DFT results

Within DFT (PBEsol), the band of the antisymmetric stretch of H bonded to two Si (one mode per cell) at the reacting site after the step Si2H6(g) → Si2H5* + H* (at the two atoms of one dimer (bare Si and bare Si)) on bare Si(001)-2×1 (2.4 nm² surface cell) (remark: not checked against measurements; the product may have lower forms; rough, from few k-points) is found to have an integrated IR absorption intensity per cell, summed over both in-plane polarisations of 830 km/mol. The band of the antisymmetric N-H stretch of NH2 bonded to Hf and Si (mixed with the N-H stretch of weakly hydrogen-bonded NH bonded to two Si; one mode per cell) at the reacting site after the step N-H* + Hf(NMe2)4 → N-Hf(NMe2)3* + HNMe2 on β-Si3N4(0001) covered with NH2 (6.0 nm⁻²) and NH (6.0 nm⁻²) (1.5 nm² surface cell) was studied in DFT (PBEsol) (remark: not checked against measurements; the product may have lower forms), where its IR intensity per cell with the field normal to the surface equals 1.6 km/mol. The band of the rock of GeH3 bonded to Si (mixed with the motion of the slab's own bonds; 4 modes per cell) at the reacting site after the step Ge2H6(g) → GeH3* + GeH3* (at the two atoms of one dimer (bare Si and bare Si)) on 2×1-reconstructed (001) face of Si0.25Ge0.75 otherwise covered with hydrogen (2.5 nm² surface cell) was studied in rev-vdW-DF2 (remark: not checked against measurements; the product may have lower forms), where its IR intensity per cell with the field normal to the surface equals 0.5 km/mol. Within rev-vdW-DF2, the band of the O-H stretch of OH bonded to two Ta (the higher in wavenumber of 2 such; one mode per cell) on amorphous Ta2O5 slab bearing 4.7 OH per square nanometer of surface (1.3 nm² surface cell) (remark: not checked against measurements; one small patch, and a learned potential made the glass) is found to have an IR intensity per cell with the field normal to the surface of 18 km/mol. Within rev-vdW-DF2, the band of the O-H stretch of hydrogen-bonded OH bonded to Si (the highest in wavenumber of 3 such; one mode per cell) at the reacting site after the step O-H* + Hf(NEtMe)4 → O-Hf(NEtMe)3* + HNEtMe on amorphous SiO2 slab bearing 4.1 OH per square nanometer of surface (1.5 nm² surface cell) (remark: not checked against measurements; one small patch, and a learned potential made the glass; the product may have lower forms) is found to have an IR intensity per cell with the field normal to the surface of 19 km/mol. Within DFT (PBEsol), the band of the bend of OH bonded to two Al (the highest in wavenumber of 4 such; one mode per cell) at the reacting site after the step O-H* + O-MoF5* → (O)2MoF4* + HF (earlier: MoF6 binds at O-H and loses F as HF) on surface-hydroxylated α-Al2O3(0001) with bridge-bonded OH at an areal density of 15.3 nm⁻² (1.4 nm² surface cell) (remark: not checked against measurements; the product may have lower forms; rough, from few k-points) is found to have an integrated IR absorption intensity per cell, summed over both in-plane polarisations of 51 km/mol. Within r2SCAN+rVV10, the band of the O-H stretch of weakly hydrogen-bonded OH bonded to two Hf (one mode per cell) at the reacting site after the step O-H* + HfI4 → O-HfI3* + HI on hydroxylated m-HfO2(-111) with 2.3 terminal and 2.3 bridging OH groups per nm² (1.3 nm² surface cell) (remark: not checked against measurements; the product may have lower forms) is found to have an IR intensity per cell with the field normal to the surface of 2.1 km/mol. The band of the N-C stretch of CH3 bonded to N (mixed with the C-C stretch of CH3 bonded to C; the 2nd highest in wavenumber of 3 such; one mode per cell) at the reacting site after the step N-H* + Hf(NEtMe)4 → N-Hf(NEtMe)3* + HNEtMe on AlN(10-10) surface with each top-layer Al capped by one NH2 and each top-layer N by one H (0.9 nm² surface cell) was studied in rev-vdW-DF2 (remark: not checked against measurements; the product may have lower forms), where its IR intensity per cell with the field normal to the surface equals 4.2 km/mol. The band of the bend of OH bonded to two Zr (the lower in wavenumber of 2 such; one mode per cell) at the reacting site before the step O-H* + MoO2Cl2 → O-MoO2Cl* + HCl on (-111) facet of monoclinic ZrO2 hydroxylated to 4.5 bridging OH sites per nm² (1.3 nm² surface cell) was studied in r2SCAN+rVV10 (remark: not checked against measurements), where its IR intensity per cell with the field normal to the surface equals 41 km/mol. The band of the Ge-H stretch of GeH bonded to three Ge (one mode per cell) at the reacting site after the step Si2H6(g) → Si2H5* + H* (at neighbouring atoms of two dimers in one row (bare Ge and bare Ge)) on bare Ge(001)-2×1 (2.6 nm² surface cell) was studied in rev-vdW-DF2 (remark: not checked against measurements; the product may have lower forms), where its IR intensity per cell with the field normal to the surface equals 20 km/mol. Within r2SCAN+rVV10, the band of the torsion of CH3 bonded to N (mixed with the skeletal bend at Hf bonded to three N and Si; motion of the slab's own bonds; 4 modes per cell) at the reacting site after the step Si-H* + Hf(NMe2)4 → Si-Hf(NMe2)3* + HNMe2 on Si0.5Ge0.5(100)-(2×1), with one H on each dimer atom (1.2 nm² cell) (remark: not checked against measurements; this method's intensities are noisy on Si and Ge, and weak ones by twofold or more; one random arrangement of the alloy; the product may have lower forms) is found to have an IR intensity per cell with the field normal to the surface of 13 km/mol.